DFT results

DD-PBE0 on HSE06 geometries predicts that the complex formed by F in an interstitial position and vanadium at the Si position in 4H-silicon carbide (4H polytype, charge +1, spin 1/2, on the quasi-cubic site of Si, about C1 symmetry, nucleus: Si with 4 C at 1.82 to 1.97 Å and 1 V at 2.57 Å, 2.57 Å from the atom with the most spin) (remark: the isotropic part lacks core polarization) has an isotropic ²⁹Si hyperfine coupling a of -18.2 MHz and an axial ²⁹Si hyperfine coupling b (A∥ = a + 2b) of -0.55 MHz.
HSE06 hybrid DFT predicts that a Pt–Bi defect pair (Pt_Si–Bi_Si) in diamond cubic silicon [Fd-3m, no. 227] (charge 0, spin 1/2, about Cs symmetry, nucleus: Si with 4 Si at 2.35 to 2.36 Å, 5.6 Å from the atom with the most spin) (remark: the ground state is unsure; the isotropic part lacks core polarization) has an isotropic ²⁹Si hyperfine coupling a of -29.8 MHz and an axial ²⁹Si hyperfine coupling b (A∥ = a + 2b) of -4.05 MHz.
HSE06 hybrid DFT predicts that a Zr–As defect pair (Zr_Si–As_Si) in α-quartz silica [P3221, no. 154] (charge 0, spin 1/2, about C1 symmetry, nucleus: Si with 4 O at 1.61 to 1.63 Å, 3.11 Å from the atom with the most spin) (remark: this charge is never the stable one; the isotropic part lacks core polarization) has an isotropic ²⁹Si hyperfine coupling a of -16.5 MHz and an axial ²⁹Si hyperfine coupling b (A∥ = a + 2b) of -2.78 MHz.